Calculated properties

We ran PBE0 on Mg8SiGe3 (space group #221) (remark: doubtful: it includes the strain energy of another functional's geometry) and found that its formation energy referenced to the Fm-3m phases of Mg2Ge and Mg2Si is 0.004 meV/atom.